First-principles data

According to r2SCAN+rVV10, the reaction O-H* + Ru(tmm)(CO)3 → O-Ru(CO)3(tmm·H)* (Ru(tmm)(CO)3 = tricarbonyl(trimethylenemethane)ruthenium) at a full inhibitor layer of methanesulfonic acid (bound by MeSO3H + OH* → CH3SO3* + H2O; 0.7 per nm²) on SiOCH, modeled as methylated amorphous SiO2 with 2.8 Si-CH3 and 1.4 OH per nm² (1.45 nm² of surface per supercell) (remark: one patch of a glass that a learned potential made; the slab may have a lower form) has a d(H–C) of the reacting pair at the TS of 1.55 angstrom, a d(Ru–O) of the reacting pair at the TS of 2.39 angstrom, a d(O–H) of the reacting pair at the TS of 1.13 angstrom and a d(Ru–C) of the reacting pair at the TS of 3.25 angstrom.
According to r2SCAN+rVV10, the reaction N-H* + Ru(EtCp)2 → N-Ru(EtCp)* + EtCpH (Ru(EtCp)2 = bis(ethylcyclopentadienyl)ruthenium) at a full inhibitor layer of acetic acid (bound by AcOH + NH2* → C2H3O2* + NH3; 4.3 per nm²), less one molecule per cell, on amorphous Si3N4 film surface with NH2 and NH site densities of 4.3 and 4.3 nm⁻², respectively (1.16 nm² of surface per supercell) (remark: a spectator ligand has slipped on or left its metal; an unconfirmed saddle; one patch of a glass that a learned potential made; the slab has a lower form) has a d(H–C) of the reacting pair at the TS of 2.57 angstrom, a d(Ru–N) of the reacting pair at the TS of 2.13 angstrom, a d(N–H) of the reacting pair at the TS of 1.43 angstrom, a shortest of 5 reacting Ru–C distances in the TS geometry of 2.14 angstrom and a transition-state Ru···C separation, maximum of 5 reacting pairs of 2.37 angstrom.
At the r2SCAN+rVV10 level, the reaction O-H* + AlMe2(OiPr) → O-AlMe(OiPr)* + CH4 (AlMe2(OiPr) = isopropoxodimethylaluminium) at a full inhibitor layer of (dimethylamino)trimethylsilane (bound by SiMe3(NMe2) + H* → SiC3H9* + C2H7N; 2.7 per nm²) on amorphous Al2O3 with 7.2 OH/nm² (1.11 nm² of surface per supercell) (remark: one patch of a glass that a learned potential made; the slab has a lower form) shows a d(H–C) of the reacting pair at the TS of 1.51 angstrom, a d(Al–O) of the reacting pair at the TS of 1.92 angstrom, a d(O–H) of the reacting pair at the TS of 1.17 angstrom and a d(Al–C) of the reacting pair at the TS of 2.08 angstrom.
According to r2SCAN+rVV10, the reaction O-H* + Ru(tmm)(CO)3 → O-Ru(CO)3(tmm·H)* (Ru(tmm)(CO)3 = tricarbonyl(trimethylenemethane)ruthenium) at a full inhibitor layer of acetic acid (bound by AcOH + OH* → C2H3O2* + H2O; 6.7 per nm²), less one molecule per cell, on amorphous HfO2 with 6.7 OH/nm² (1.19 nm² of surface per supercell) (remark: a surface atom is drawn up, over an unknown barrier; an unconfirmed saddle; one patch of a glass that a learned potential made) has a d(H–C) of the reacting pair at the TS of 1.37 angstrom, a d(Ru–O) of the reacting pair at the TS of 2.17 angstrom, a d(O–H) of the reacting pair at the TS of 1.23 angstrom and a d(Ru–C) of the reacting pair at the TS of 3.25 angstrom.